{"compound": "GaGeSe", "space_group": "R-3m", "system": "holes", "method": "HSE06+SOC", "Seebeck coefficient α for a doping density of 1e+18/cm³ at 300 K [μV/K]": 437, "Seebeck coefficient α for a doping density of 1e+19/cm³ at 300 K [μV/K]": 249, "Seebeck coefficient α for a doping density of 1e+20/cm³ at 300 K [μV/K]": 90, "Seebeck coefficient α for a doping density of 1e+21/cm³ at 300 K [μV/K]": 29}
{"compound": "2H-tungsten diselenide", "space_group": "P6_3/mmc", "system": "p-type conduction", "method": "HSE06+SOC", "Seebeck coefficient α for a doping density of 1e+18/cm³ at 300 K [μV/K]": 505, "Seebeck coefficient α for a doping density of 1e+19/cm³ at 300 K [μV/K]": 313, "Seebeck coefficient α for a doping density of 1e+20/cm³ at 300 K [μV/K]": 154, "Seebeck coefficient α for a doping density of 1e+21/cm³ at 300 K [μV/K]": 31}
{"compound": "clinopyroxene magnesium metagermanate", "space_group": "C2/c", "system": "p-type conduction", "method": "HSE06+SOC", "Seebeck coefficient α for a doping density of 1e+18/cm³ at 300 K [μV/K]": 645, "Seebeck coefficient α for a doping density of 1e+19/cm³ at 300 K [μV/K]": 448, "Seebeck coefficient α for a doping density of 1e+20/cm³ at 300 K [μV/K]": 256, "Seebeck coefficient α for a doping density of 1e+21/cm³ at 300 K [μV/K]": 108}
{"compound": "monoclinic BHO4Zn2", "space_group": "P2_1", "system": "electron transport", "method": "r2SCAN+SOC", "Seebeck coefficient α for a doping density of 1e+18/cm³ at 300 K [μV/K]": -396, "Seebeck coefficient α for a doping density of 1e+19/cm³ at 300 K [μV/K]": -206, "Seebeck coefficient α for a doping density of 1e+20/cm³ at 300 K [μV/K]": -65}
{"compound": "LuAlO3", "space_group": "Pnma", "system": "electrons", "method": "HSE06+SOC", "Seebeck coefficient α for a doping density of 1e+18/cm³ at 300 K [μV/K]": -381, "Seebeck coefficient α for a doping density of 1e+19/cm³ at 300 K [μV/K]": -194, "Seebeck coefficient α for a doping density of 1e+20/cm³ at 300 K [μV/K]": -56, "Seebeck coefficient α for a doping density of 1e+21/cm³ at 300 K [μV/K]": -39}
{"compound": "Cs2PdAs2", "space_group": "Cmcm", "system": "electrons", "method": "HSE06+SOC", "Seebeck coefficient α for a doping density of 1e+18/cm³ at 300 K [μV/K]": -586, "Seebeck coefficient α for a doping density of 1e+19/cm³ at 300 K [μV/K]": -389, "Seebeck coefficient α for a doping density of 1e+20/cm³ at 300 K [μV/K]": -204, "Seebeck coefficient α for a doping density of 1e+21/cm³ at 300 K [μV/K]": -66}
{"compound": "Al11O15N", "space_group": "P1", "system": "holes", "method": "HSE06+SOC", "Seebeck coefficient α for a doping density of 1e+18/cm³ at 300 K [μV/K]": 697, "Seebeck coefficient α for a doping density of 1e+19/cm³ at 300 K [μV/K]": 499, "Seebeck coefficient α for a doping density of 1e+20/cm³ at 300 K [μV/K]": 300, "Seebeck coefficient α for a doping density of 1e+21/cm³ at 300 K [μV/K]": 106}
{"compound": "rhombohedral BBe2FO3", "space_group": "R-3c", "system": "p-type conduction", "method": "r2SCAN+SOC", "Seebeck coefficient α for a doping density of 1e+18/cm³ at 300 K [μV/K]": 660, "Seebeck coefficient α for a doping density of 1e+19/cm³ at 300 K [μV/K]": 463, "Seebeck coefficient α for a doping density of 1e+20/cm³ at 300 K [μV/K]": 269, "Seebeck coefficient α for a doping density of 1e+21/cm³ at 300 K [μV/K]": 106}
{"compound": "monoclinic AgCuGeSe3", "space_group": "Cc", "system": "electron transport", "method": "HSE06+SOC", "Seebeck coefficient α for a doping density of 1e+18/cm³ at 300 K [μV/K]": -188, "Seebeck coefficient α for a doping density of 1e+19/cm³ at 300 K [μV/K]": -64, "Seebeck coefficient α for a doping density of 1e+20/cm³ at 300 K [μV/K]": -35}
{"compound": "C10H16Ag2I4N4", "space_group": "P-1", "system": "holes", "method": "HSE06+SOC", "Seebeck coefficient α for a doping density of 1e+18/cm³ at 300 K [μV/K]": 614, "Seebeck coefficient α for a doping density of 1e+19/cm³ at 300 K [μV/K]": 416, "Seebeck coefficient α for a doping density of 1e+20/cm³ at 300 K [μV/K]": 219, "Seebeck coefficient α for a doping density of 1e+21/cm³ at 300 K [μV/K]": 48}
{"compound": "rhombohedral InPbRh3S2", "space_group": "R-3m", "system": "p-type conduction", "method": "r2SCAN+SOC", "remark": "The undoped crystal's own electrons and holes change the coefficient by 10 μV/K or more up to 10²¹ per cm³ at 300 K, up to 10²¹ at 600 K and up to 10²¹ at 900 K, and the second set's often at heavier doping and lower temperature too. Those values, of which some even have their sign reversed, hang on the overlap, and on giving electrons and holes the same relaxation time. r2SCAN can close a real gap. HSE06 gives these bands no gap", "Seebeck coefficient α for a doping density of 1e+18/cm³ at 300 K [μV/K]": -15, "Seebeck coefficient α for a doping density of 1e+19/cm³ at 300 K [μV/K]": -15, "Seebeck coefficient α for a doping density of 1e+20/cm³ at 300 K [μV/K]": -14, "Seebeck coefficient α for a doping density of 1e+21/cm³ at 300 K [μV/K]": 14}
{"compound": "kesterite-type copper zinc germanium sulfide", "system": "electron transport", "method": "r2SCAN+SOC", "remark": "The undoped crystal's own electrons and holes change the coefficient by 10 μV/K or more up to 10¹⁸ per cm³ at 900 K, and the second set's often at heavier doping and lower temperature too. Those values hang on the gap, and on giving electrons and holes the same relaxation time. r2SCAN usually makes a gap too narrow. HSE06 gives these bands a gap of 1.91 eV", "Seebeck coefficient α for a doping density of 1e+18/cm³ at 300 K [μV/K]": -298, "Seebeck coefficient α for a doping density of 1e+19/cm³ at 300 K [μV/K]": -146, "Seebeck coefficient α for a doping density of 1e+20/cm³ at 300 K [μV/K]": -88, "Seebeck coefficient α for a doping density of 1e+21/cm³ at 300 K [μV/K]": -30}
{"compound": "NaEr(PO4)F", "space_group": "C2/m", "system": "holes", "method": "r2SCAN+SOC", "remark": "The holes are so heavy that they may hop rather than move in bands, which the calculation assumes", "Seebeck coefficient α for a doping density of 1e+18/cm³ at 300 K [μV/K]": 789, "Seebeck coefficient α for a doping density of 1e+19/cm³ at 300 K [μV/K]": 590, "Seebeck coefficient α for a doping density of 1e+20/cm³ at 300 K [μV/K]": 393, "Seebeck coefficient α for a doping density of 1e+21/cm³ at 300 K [μV/K]": 202}
{"compound": "monoclinic AlLaTe2", "space_group": "Pm", "system": "electron transport", "method": "r2SCAN+SOC", "remark": "The undoped crystal's own electrons and holes change the coefficient by 10 μV/K or more up to 10¹⁸ per cm³ at 600 K and up to 10¹⁹ at 900 K, and the second set's often at heavier doping and lower temperature too. Those values, of which some even have their sign reversed, hang on the gap, and on giving electrons and holes the same relaxation time. r2SCAN usually makes a gap too narrow. HSE06 gives these bands a gap of 0.56 eV", "Seebeck coefficient α for a doping density of 1e+18/cm³ at 300 K [μV/K]": -459, "Seebeck coefficient α for a doping density of 1e+19/cm³ at 300 K [μV/K]": -266, "Seebeck coefficient α for a doping density of 1e+20/cm³ at 300 K [μV/K]": -108, "Seebeck coefficient α for a doping density of 1e+21/cm³ at 300 K [μV/K]": -50}
{"compound": "tetragonal CuNaSe", "space_group": "P4/nmm", "system": "electron transport", "method": "r2SCAN+SOC", "remark": "The undoped crystal's own electrons and holes change the coefficient by 10 μV/K or more up to 10¹⁸ per cm³ at 900 K, and the second set's often at heavier doping and lower temperature too. Those values hang on the gap, and on giving electrons and holes the same relaxation time. r2SCAN usually makes a gap too narrow. HSE06 gives these bands a gap of 1.16 eV", "Seebeck coefficient α for a doping density of 1e+18/cm³ at 300 K [μV/K]": -230, "Seebeck coefficient α for a doping density of 1e+19/cm³ at 300 K [μV/K]": -82, "Seebeck coefficient α for a doping density of 1e+20/cm³ at 300 K [μV/K]": -25}
{"compound": "monoclinic AgHgPS4", "space_group": "Pc", "system": "p-type conduction", "method": "HSE06+SOC", "Seebeck coefficient α for a doping density of 1e+18/cm³ at 300 K [μV/K]": 500, "Seebeck coefficient α for a doping density of 1e+19/cm³ at 300 K [μV/K]": 306, "Seebeck coefficient α for a doping density of 1e+20/cm³ at 300 K [μV/K]": 143, "Seebeck coefficient α for a doping density of 1e+21/cm³ at 300 K [μV/K]": 33}